Simulation summary

Task: estimate the r²SCAN result for PbTiF6 in Fm-3m (+3% uniaxial strain along [001], other dimensions held).
Answer: static k value 19.4

Task: estimate the LDA result for zinc-blende BeSe in F-43m (-0.5% biaxial strain in the (001) plane).
Answer: static k value 7.6

Q: What does r2SCAN+D3(BJ)-ATM give for CsTlO2 in R-3m (-2.25% biaxial strain in the (0001) plane, other dimensions held)?
A: The static k value is 14.3.

Q: What does PBEsol give for Ag2B2TeS2Se in C2 (+2.4% biaxial strain in the (001) plane)?
A: The static k value is 12.4.

Task: estimate the r²SCAN result for Li2ZnSnSe2Te2 in C2 (on the lattice of Li2CdSnSe2Te2) (remark: doubtful).
Answer: static k value 10.0

Task: estimate the PBEsol+D4 result for RbMgH2F in P4/mmm.
Answer: static k value 8.3

Task: estimate the r²SCAN result for HfGeO4 in I-4m2.
Answer: static k value 12.3

Q: What does r²SCAN give for BeAl2TeSe3 in P1?
A: The static k value is 8.4.